Calculated properties

Formula, Case, Functional, Remark, Result
an isolated pair of neutral Sc and Cr atoms, "lowest electronic state found, relative to the separate atoms", scalar-relativistic CCSD(T), not checked against measurements, interaction energy ΔE_int at 0.6 Å 534.2 eV; interaction energy ΔE_int at 0.7 Å 288.5 eV; interaction energy ΔE_int at 0.8 Å 166.1 eV; interaction energy ΔE_int at 0.9 Å 101.8 eV; interaction energy ΔE_int at 1 Å 62.15 eV; interaction energy ΔE_int at 1.1 Å 38.16 eV
glassy InGaZnO4, "O atom (bonded to 1 In, 2 Ga and 1 Zn; 3.20 Å from the defect) at an O vacancy (charge +2; the missing O was bonded to 1 In, 1 Ga and 1 Zn; nearest metals Ga at 2.3 Å, In at 2.5 Å, Zn at 2.7 Å, Ga at 2.7 Å and Ga at 3.2 Å)", HSE06 on r2SCAN geometries, such values missed their lab check; a learned potential made the glass, NQCC C_Q for ¹⁷O 1.44 MHz
α-cristobalite SiO2 (101) with silanol number α_OH = 4.9 nm⁻² (single silanols), "surface O atom (bonded to Si, and to Ru of the adsorbate; 0.2 Å below the adsorbate-free surface's top heavy atom) beside the adsorbed product of the step O-Ru(C5H5)* + H2 → O-RuH* + CpH (earlier: RuCp2 binds at O-H and loses Cp as CpH), 0.61 nm⁻² coverage", PBEsol ΔSCF on r2SCAN+rVV10 geometries, "its lab check passed, but had no case like this; the product may have lower forms", oxygen 1s ionisation energy referred to the adsorbate-free surface's vacuum level after calibration against a single measured line 536.00 eV; O 1s relative binding energy (substrate line set to zero) -1.94 eV
β-Ga2O3 (C2/m) with Ti on 4.17% of the Ga sites (1.6×10²¹ cm⁻³), "periodic array of neutral dopants, site beside 6 O, at the undoped r2SCAN lattice, site symmetry m, no spin-orbit coupling", HSE06 on r2SCAN geometries, not checked against measurements, mean energy of the lowest minority-spin Ti d level in the conduction band (above the valence band edge) 6.87 eV; bottom of the lowest minority-spin Ti d level in the conduction band (above the valence band edge) 6.58 eV; top of the lowest minority-spin Ti d level in the conduction band (above the valence band edge) 7.10 eV; filling of the lowest minority-spin Ti d level in the conduction band 0.0 %; share on Ti of the lowest minority-spin Ti d level in the conduction band 70 %
aqueous cleavage of the As-O bond of As(OH)2-OAs(OH)2 (a cluster model of the native oxide of a III-V compound of As) by acid hydrolysis with H3O⁺, "3 extra explicit H2O, [etchant] = 1 M, associative pathway", ωB97M-V/C-PCM//B3LYP-D4, "this method missed its lab check; the change with temperature is unreliable; probably too high, as the hydronium must stay beside the bond", per-bond log10 TST rate (rate in s⁻¹) for 1 M etchant at T = 80 °C -0.9; per-bond log10 TST rate (rate in s⁻¹) for 1 M etchant at T = 160 °C 0.0
elementary step cyclo[CH2CH2CH2CH2CHCH]* → cyclo[CH2CH2CH2CHCHCH]* + H* on the Ru(0001) surface, -, optB88-vdW//rev-vdW-DF2, the same calculation in rev-vdW-DF2 missed its lab check, "intrinsic activation energy of the surface step, from the adsorbed reactant 0.17 eV; E_a,app (from the gas-phase reactant) -1.20 eV"
AlHCl adsorbed on Al-terminated γ-TiAl(110), -, optB88-vdW//rev-vdW-DF2, "the same calculation in rev-vdW-DF2 missed its lab check; some starts fell apart, so it may be short-lived", ΔE_f vs. Al(s) and HCl(g) -2.13 eV
N_O defect in a-In-Ga-Zn-O with a cation ratio of In:Ga:Zn = 10:1:1, "at an O site originally bonded to In at 2.08 Å, Zn at 2.09 Å, In at 2.11 Å, In at 2.52 Å, Fermi level at the conduction band minimum, against ½N2 and ½O2", DFT (r2SCAN), "a learned potential made the glass; not checked against measurements, and a related check on crystals missed; one site in one model; may include the glass's own relaxation", formation energy of the defect in the +1 charge state 4.80 eV; formation energy of the defect in the -1 charge state 4.39 eV